First-principles data

compound	case	functional	site energy when replacing gallium in the interior of GaAs, with the main interface site taken as zero [eV]	relative energy E_rel at the gallium site in the 1st atomic plane of GaAs (main interface site taken as zero) [eV]	E(Ga site, 2nd In0.25Ga0.75As atomic layer) − E(main interface site) [eV]	site energy when replacing gallium in the interior of In0.25Ga0.75As, with the main interface site taken as zero [eV]
Zn incorporated on Ga or In sites at the In0.25Ga0.75As/GaAs(001) heterojunction interface	areal density 1.56 × 10¹⁴ cm⁻²	HSE06	0.13	0.07	0.00	-0.03